Simulation summary

r2SCAN gives interstitial H near the interface between nitrided SiO2 and the polar faces of 4H-SiC (4.7 Å into the 4H-SiC from interface 2, the C face, (000-1), of 4H-SiC against nitrided SiO2, bonded to 1 C at charge +1, bonded to 4 Si at charge -1) (remark: one site in one model; shallow levels aren't counted; its depth differs with its charge) a stable charge with the Fermi level at the VBM of 4H-SiC of 1 e and a stable charge with the Fermi level at the CBM of 4H-SiC of -1 e.
TASK gives interstitial carbon near the 4H-SiC(0001)/Al2O3 interface (d = 5.4 Å into 4H-SiC, interface 2, 4H-SiC (000-1) (C face)/Al2O3, q = +2: bonded to 1 C + 2 Si, q = -2: bonded to 4 Si) (remark: one site in one model; shallow levels aren't counted; the defect moves or rebonds away from this site; its depth differs with its charge) a stable charge with the Fermi level at the VBM of 4H-SiC of 2 e and a stable charge with the Fermi level at the CBM of 4H-SiC of -2 e.